Simulation summary

When an O atom (neighbours Ga at 1.88 Å (which has 5 O), Zn at 2.04 Å (4 O), In at 2.18 Å (4 O), In at 2.25 Å (6 O); 2.43 Å from the defect) at an O vacancy (charge +2; the missing O was bonded to 2 In and 1 Zn; nearest metals In at 1.7 Å, In at 2.4 Å, Zn at 2.8 Å, Ga at 3.1 Å and Zn at 3.5 Å) in In-Ga-Zn oxide (amorphous, 2:1:2 metal atomic ratio) is calculated with r²SCAN ΔSCF (remark: not checked against measurements; a learned potential made the glass; without the cell's charged background, about 0.2 eV higher per unit of positive charge), the XPS chemical shift ΔEb of the O 1s level relative to its mean in the defect-free film is 0.72 eV.

We ran PBEsol ΔSCF on r²SCAN geometries on an O atom (bonded to 2 Ti at 1.92 to 2.11 Å and 1 Hf at 2.07 Å; 2.9 Å from the defect's centre; 1.8 Å into the monoclinic HfO2(010) from the electrode's outer plane) at N on O's site (1.5 Å into the monoclinic HfO2(010) from the electrode's outer plane) in a stack of TiN(001)/m-HfO2(010)/TiN(001) (+7.5 O/nm²) (remark: atoms' shifts narrowly missed their lab check; one small model of the interface; includes a wider rearrangement of the stack; the shift's zero is unsure by a few tenths of an eV) and found that its oxygen 1s core-electron binding energy relative to its average between 3 and 5.5 Å from the metal in defect-free monoclinic HfO2(010) is -1.11 eV, its initial-state binding-energy shift ΔE_init of O 1s w.r.t. the site average in pristine m-HfO2(010) at a distance of 3 to 5.5 Å from the metal is -0.23 eV and its total minus initial-state O 1s binding-energy shift, both referenced to the average 3–5.5 Å from the metal in monoclinic HfO2(010) without the defect is -0.88 eV.

We ran r²SCAN ΔSCF on an O atom (neighbours In at 2.06 Å (which has 4 O), In at 2.10 Å (5 O), In at 2.21 Å (6 O); 2.65 Å from the defect) at an O vacancy (charge +2; the missing O was bonded to 3 In; nearest metals In at 2.1 Å, In at 2.2 Å, In at 2.5 Å, In at 3.4 Å and In at 3.8 Å) in glassy In2O3 (remark: not checked against measurements; a learned potential made the glass; without the cell's charged background, about 0.2 eV higher per unit of positive charge) and found that its XPS chemical shift ΔEb of the O 1s level relative to its mean in the defect-free film is 0.29 eV.

When a hydroxyl's O at interstitial H (charge +1) in a-In-Ga-O (cation ratio In:Ga = 2:1) is calculated with HSE06 ΔSCF on r²SCAN geometries (remark: a learned potential made the glass; without the cell's charged background, about 0.2 eV higher per unit of positive charge; some sites include a lasting rearrangement of the glass), the average O 1s BE shift for the 3 sites with 1 In and 1 Ga nearest neighbors (vs. the O mean in the defect-free film) is 1.42 eV and the average O 1s BE shift for the 7 sites with 1 In and 2 Ga nearest neighbors (vs. the O mean in the defect-free film) is 1.68 eV.